DFT results

When Sc2SbO (Pmmn) is calculated with DFT (r2SCAN), the magnetization M is 0.00 μB/atom.
When ordered Hf0.5Zr0.5C (P4/nmm) is calculated with DFT (r2SCAN), the crystal density is 9.54 g/cm³, the decomposition energy ΔE_d (compound minus competing phases) is 4 meV/atom, the cohesive energy E_c is 7.86 eV per atom and the DOS at the Fermi level is 0.13 per eV per atom.
We ran r2SCAN+rVV10 on PbMgI4 (P2/m) and found that its shear modulus μ is 9 GPa and its Young's modulus (Y) is 22 GPa.
When LaInO (P4/nmm) is calculated with DFT (r2SCAN), the enthalpy of formation is -2.29 eV per atom.